| Compound | Symmetry | System | Method | Result | expt. |
|---|---|---|---|---|---|
| Sc3HfC2S2 | P3m1 | - | r²SCAN | states at Fermi level with spin-orbit coupling 0.27 per eV per atom; cohesive energy with spin-orbit coupling 6.43 eV/atom | - |
| EuCo9Si2 | I4_1/amd | - | r²SCAN | mean Bader charge (Eu) 1.36 e; mean Bader charge (Co) -0.19 e; mean Bader charge (Si) 0.16 e | - |
| Al5P3Se3 | Pmm2 | - | r²SCAN | volume 22.5 Å³/atom | - |
| CoRhAl2 | Fm-3m | - | r²SCAN | log moment slope with log volume 3.01; hydrostatic bulk modulus 185 GPa | - |
| Mn4SiSb2 | I4/mcm | - | r²SCAN | field gradient Vzz (Mn) -1.86 ×10²¹ V/m²; field gradient's asymmetry (Mn) 0.26; quadrupole coupling size (Mn) 14.8 MHz; highest NQR line (Mn) 4.39 MHz; field gradient Vzz (Si) 3.45 ×10²¹ V/m²; field gradient's asymmetry (Si) 0.00 | - |
| MoPt | Amm2 | - | r²SCAN | unscreened plasma energy of free electrons 3.57 eV; least unscreened plasma energy over polarisations 3.43 eV; lowest plasmon 12.55 eV; sunlight absorbed by an opaque piece 35 %; daylight through a 10 nm film 10 %; width of hyperbolic range 0.00 eV | - |
| Sr4Sn2Se9 | Pbam | - | r2SCAN+rVV10 | mean Bader basin volume (Sr) 19.1 Å³; mean Bader basin volume (Sn) 19.1 Å³; mean Bader basin volume (Se) 33.5 Å³ | - |
| Ca3Pd2Au | P4/mmm | - | r²SCAN | nearest neighbours (Ca–Pd) 3.04 Å; nearest neighbours (Ca–Au) 3.11 Å | - |
| Ti2Pt2In | P4_2/mnm | - | r²SCAN | field gradient Vzz (In) 9.81 ×10²¹ V/m²; field gradient's asymmetry (In) 0.00; quadrupole coupling size (In) 183 MHz; highest NQR line (In) 30.5 MHz | - |
| Rb2MnSe2 | Ibam | - | r2SCAN+rVV10 | elastic constant (C11) 35.1 GPa; elastic constant (C12) 18.9 GPa; elastic constant (C13) 16.2 GPa; elastic constant (C22) 44.3 GPa; elastic constant (C23) 8.8 GPa; elastic constant (C33) 52.1 GPa | - |
| CsRbNbCl6 | P-31c | - | r2SCAN+rVV10 | site moments (Nb) 0.64 μB | - |
| AuGe13Si17P | P1 | - | r²SCAN | states at the Fermi level per eV per atom of its element (Au 5d) 0.23; states at the Fermi level per eV per atom of its element (Ge 4s) 0.011; states at the Fermi level per eV per atom of its element (Ge 4p) 0.063; states at the Fermi level per eV per atom of its element (Si 3p) 0.098; states at the Fermi level per eV per atom of its element (P 3p) 0.042 | - |
| CeUCl6 | P-6 | - | r2SCAN+U | electrons per atom (filled shells, Ce 5d) 1.5; electrons per atom (filled shells, Ce 4f) 1.2; band centre from the valence band top (filled shells, Ce 4f) -1.36 eV; electrons per atom (filled shells, U 6d) 1.6; electrons per atom (filled shells, U 5f) 3.2; band centre from the valence band top (filled shells, U 5f) -0.13 eV | - |
| Cs4Au2HI | Cmcm | - | r2SCAN+rVV10 | nearest neighbours (Cs–H) 3.07 Å; nearest neighbours (Cs–Au) 3.48 Å; nearest neighbours (Cs–I) 4.02 Å | - |
| MgNiGa4O8 | R3m | - | r2SCAN+U | gap slope with pressure 26.1 meV/GPa; theoretical gap slope with log volume -5.08 eV; theoretical least direct gap slope with log volume -5.07 eV; log moment slope with log volume 0.01; hydrostatic bulk modulus 194 GPa | - |
| CaMnAl11 | C2/m | - | r²SCAN | elastic constant (C11) 143 GPa; elastic constant (C12) 40.3 GPa; elastic constant (C13) 47.8 GPa; elastic constant (C22) 142 GPa; elastic constant (C23) 57.6 GPa; elastic constant (C33) 110 GPa | - |
| Na2CaTiO4 | I-42m | - | r²SCAN | energy above hull 83 meV/atom; cohesive energy 5.25 eV/atom; density 2.68 g/cm³ | - |
| C12H12Cl4N2O2U | P-1 | - | r2SCAN+rVV10 | electrons per atom (filled shells, N 2p) 3.4; band centre from the valence band top (filled shells, N 2p) -6.57 eV; electrons per atom (filled shells, H 1s) 0.6; band centre from the valence band top (filled shells, H 1s) -5.85 eV; electrons per atom (filled shells, U 6d) 1.8; band centre from the valence band top (filled shells, U 6d) -2.74 eV | - |
| CaF | P4/nmm | - | r2SCAN+rVV10 | volume 21.4 Å³/atom | - |
| EuMn2As2 | P-3m1 | 151Eu Mössbauer spectrum | r²SCAN | isomer shift against EuF3 (Eu) -10.2 mm/s; quadrupole coupling (Eu) -1.47 mm/s; field gradient Vzz (Eu) -1.17 ×10²¹ V/m²; field gradient's asymmetry (Eu) 0.00 | - |
| Ge | P42/mnm | - | r²SCAN | energy above hull 112 meV/atom; cohesive energy 3.77 eV/atom; density 4.64 g/cm³ | Ge (Fd-3m): cohesive energy 377 kJ/mol (atomisation enthalpy); Ge (diamond cubic, Fd-3m): density 5.36 g/cm³ |
| AuBi | P63/mmc | - | r2SCAN+rVV10 | volume 25.2 Å³/atom | - |
| NaPd3Ge2 | Imma | - | r²SCAN | reflectance (450 nm) 48 %; reflectance (550 nm) 46 %; reflectance (633 nm) 50 %; reflectance (650 nm) 51 % | - |
| Rb4GaBr7 | C2 | - | r2SCAN+rVV10 | mean Bader basin volume (Rb) 29.5 Å³; mean Bader basin volume (Ga) 12.2 Å³; mean Bader basin volume (Br) 42.0 Å³ | - |